DFT results

1. Ga3InP2Sb2 (P-4m2), neutral antisite In on the Ga sublattice (next to 4 Sb), pure-element reservoirs, 32-atom supercell: DFT (PBEsol) defect formation energy 0.40 eV
2. Al4GaFe5 (1 1 0) surface (P4/mmm), slab thickness = 6.0 Å: DFT (PBEsol) avg. NN distance r_NN 2.441 Å, distance between the top and bottom atomic planes of the slab 4.677 Å, shortest interatomic contact 2.401 Å
3. PbSnMo6 (Pm-3): r2SCAN meta-GGA cell volume per atom 16.9 A^3/atom
4. PtAgBi2O6 (R3), neutral B interstitial, 30-atom cell: DFT (PBEsol) maximum atomic displacement in the host lattice 1.628 Å
5. CrMnIrSi (F-43m), (110) surface, 6.2 Å film: r2SCAN meta-GGA (remark: doubtful) work function 4.87 eV
6. rocksaline MoMgN2, Cd-on-Mg substitution, 1/8 substitution: DFT-LDA (remark: doubtful: it includes the strain energy of another functional's geometry) substitutional energy 4.44 eV
7. Fe11Si5 (Pm-3m): optB88-vdW near-Fermi-level density of states (DOS, window half-width ≈ 0.4 eV) 0.775 states/eV per atom, electron spin polarization in an energy window around E_F 38.88 %, highest spin magnetic moment among all atomic sites 2.508 μB
8. Zr2MoSi6 (C222), (001) surface, 13.4 Å film: HISS+SOC work function 3.34 eV
9. Ni3GeSi (P-6m2): mBEEF (remark: doubtful: it includes the strain energy of another functional's geometry) ΔE_f -0.40 eV per atom
10. Sn3ZrS7Se (Pm), isolated sheet, layer count 2: HLE17 theoretical bandgap 0.72 eV
11. Ni8SnAs2 (P-1): PBEsol+DMFT largest persistent d-electron local moment in the paramagnet 0.118 μB, max. d-shell μ_inst 0.987 μB, mass enhancement m*/m 1.475
12. Na3InSb2 (P21/c), Ge substituting for Sb (site 3 of 4), 1 in 16: DFT (PBEsol) (remark: doubtful) net magnetic moment of the simulation cell (spin only) 0.325 μB, highest spin magnetic moment among all atomic sites 0.061 μB
13. In4Au3 (I-43d), Cu-on-Au substitution, 1/12 substitution: HSE06 hybrid DFT (remark: doubtful: it includes the strain energy of another functional's geometry) substitutional energy 0.65 eV
14. V2CoS4 (C2/m): DFT (PBEsol) ΔE_f -0.97 eV per atom
15. CuPt7 (Fm-3m), Ge-on-Cu substitution, 1/4 substitution: HSE06 hybrid DFT (remark: doubtful) substitutional energy -0.65 eV
16. CrNbCN (R3m), (11-20) surface, 6.1 Å film: HSE12s (remark: doubtful: the run may have ended in a false, metastable or unconverged electronic or spin state) magnetic moment per atom 0.29 μB/atom
17. Ir8Nb (1 1 0) surface (I4/mmm), slab thickness = 5.8 Å: r²SCAN+SOC theoretical bandgap 0.00 eV
18. K2CdSn (Cmcm): HSE06 hybrid DFT theoretical widest band gap in the vicinity of the Fermi level 0.297 eV, theoretical E_LUMO − E_HOMO 0.297 eV
19. Co3PtPd2 (C2/m), (100) surface, 5.5 Å film: HSE12s magnetic moment per atom 1.37 μB/atom
20. CrIr5 (Amm2): v2-sregTM near-Fermi-level density of states (DOS, window half-width ≈ 0.4 eV) 0.932 states/eV per atom
21. BiPt2Se3 (R-3m), Pb-on-Bi substitution, 1/4 substitution: HSE06+D3(BJ) substitutional energy -0.36 eV
22. Sn4ZnCu3Sr2 (C222), Bi-on-Sn substitution (site 1 of 3), 1/12 substitution: r2SCAN meta-GGA cell length a 6.390 Å, b lattice parameter 6.407 Å, c 11.10 Å, average distance from the dopant site to its 4 nearest neighbors 2.796 Å, change in average atomic volume 1.229 %
23. Mo2WSe4Te2, isolated sheet: optB86b-vdW (remark: doubtful) valence band maximum below the vacuum level 5.58 eV
24. VMo2TaS8 (P-6m2), neutral Ta interstitial, 36-atom cell: rVV10 near-Fermi-level density of states (DOS, window half-width ≈ 0.4 eV) 0.381 states/eV per atom, electron spin polarization in an energy window around E_F -9.96 %, net magnetic moment of the simulation cell (spin only) 3.27 μB, highest spin magnetic moment among all atomic sites 0.736 μB
25. Ga3NiBa (1 0 0) surface (I4mm), slab thickness = 4.4 Å: GAM (remark: doubtful: it includes the strain energy of another functional's geometry) γ_surf 0.67 J m-2
26. ZnCu2SiS4 (Pmn21), Ga-on-Cu substitution, 1/8 substitution: r²SCAN+D3(BJ)+SOC (remark: doubtful: it includes the strain energy of another functional's geometry) substitutional energy 1.70 eV
27. Mn3ZnC (Pm-3m), Cd substituting for Zn, 1 in 7: r2SCAN meta-GGA near-Fermi-level density of states (DOS, window half-width ≈ 0.4 eV) 0.395 states/eV per atom, electron spin polarization in an energy window around E_F -11.25 %, net magnetic moment of the simulation cell (spin only) 69.58 μB, highest spin magnetic moment among all atomic sites 3.245 μB
28. GaNbO4 (P2/c): DFT (PBEsol) ΔE_f -2.39 eV per atom
29. TaCuGe2 (P4/nmm), neutral B interstitial, 32-atom cell: HSE06 hybrid DFT near-Fermi-level density of states (DOS, window half-width ≈ 0.4 eV) 0.222 states/eV per atom
30. AlCu4Hf (F-43m), neutral antisite Hf on the Cu sublattice, pure-element reservoirs, 48-atom supercell: r²SCAN+SOC (remark: doubtful: it includes the strain energy of another functional's geometry) defect formation energy 1.82 eV
31. delta-MoN (P63mc), La-on-Mo substitution (site 1 of 2), 1/16 substitution: WC (remark: doubtful: it includes the strain energy of another functional's geometry) substitutional energy 2.42 eV
32. arsenopyrite-type FeAsSe: DFT (PBEsol) cell volume per atom 15.3 A^3/atom